Compound & System & Theory & Remark & Result \\
\hline
the gas-phase ion-pair formation e⁻ + Zr(MeCp)Me → Zr(MeCp)⁺ + CH3⁻ + e⁻ & - & CCSD(T)//ωB97X-D3(BJ) & not checked against measurements & thermochemical threshold Eth(0 K) 8.45 eV \\
the gas-phase dissociation HfCl3(hmds)⁺ → HfCl2(hmds)⁺ (rearranged) + Cl & hmds: bis(trimethylsilyl)amido & ωB97M-V//ωB97X-D3(BJ) & not checked against measurements & energy change on dissociation at 0 K 1.92 eV \\
H3O⁺-mediated Si–O bond hydrolysis in SiF3–OSiH3 (SiO2 cluster model) in aqueous solution & 1 M etchant, 6 more waters treated explicitly, associative channel & ωB97M-V/SMD//B3LYP-D4 & this method missed its lab check; probably too high, as the hydronium must stay beside the bond & G_rel of the reactant complex (RC) at 25 °C, with the infinitely separated reactants set to zero 27.9 kJ/mol; Gibbs free energy of the first transition state (Si-O bond formation) relative to the separated reactants at 25 °C 36.5 kJ/mol; Gibbs free energy of the first intermediate (adduct) relative to the separated reactants at 25 °C 25.5 kJ/mol; ΔG of the second intermediate vs. separated reactants (adduct, 25 °C) 22.6 kJ/mol; TS3 free energy referenced to the free reactants (H transfer, 25 °C) 39.1 kJ/mol; G_rel of the 3rd intermediate (adduct, T = 25 °C, zero at isolated reactants) 39.1 kJ/mol \\
elementary step *MoOI3 → *MoI3 + *O on tetragonal-phase MoSi2(110) with mixed Mo/Si termination & - & optB88-vdW//rev-vdW-DF2 & the same calculation in rev-vdW-DF2 missed its lab check; the barrier may be far too high, as the top wasn't joined to the reactant; no saddle, as the path falls straight to the products & peak energy of the proposed reaction pathway with respect to the adsorbed reactant 0.78 eV \\